DFT results

WAlS3O (P-1)
functional: PET-OMAD-S (machine-learned potential)
Debye temperature Θ_D from the average sound velocity: 384.1 K

CoNiSn2 (P-3m1)
functional: PBEsol
Debye temperature Θ_D from the average sound velocity: 324.8 K

AlB2-type titanium diboride
functional: r²SCAN
Debye temperature Θ_D from the average sound velocity: 1228 K
experiment: Debye temperature = 1024 K

Hf5TiSn2 (I4/mmm, tetragonal)
functional: PBEsol
Debye temperature Θ_D from the average sound velocity: 248.8 K

Ti3GaB4 (Pmmm)
functional: PBEsol
Debye temperature Θ_D from the average sound velocity: 879.1 K

NaZrAsO5 (C2/c)
functional: PBEsol
Debye temperature Θ_D from the average sound velocity: 421.0 K

Cs2Te5 (C2/m)
functional: PBEsol
Debye temperature Θ_D from the average sound velocity: 124.8 K

SnGe7C2 (I-4m2, tetragonal)
functional: LDA
Debye temperature Θ_D from the average sound velocity: 360.9 K

MgCd2Zn3S6 (P3m1, trigonal)
functional: PBEsol
Debye temperature Θ_D from the average sound velocity: 286.9 K

HfTi2Au2NiAl3 (Amm2, orthorhombic)
functional: PBEsol
Debye temperature Θ_D from the average sound velocity: 334.2 K

PbB2GeO6 (R-3, rhombohedral)
functional: PBEsol
Debye temperature Θ_D from the average sound velocity: 462.8 K

InB3P2As2 (Amm2, orthorhombic)
functional: MACE-MPA-0 (machine-learned potential)
Debye temperature Θ_D from the average sound velocity: 357.4 K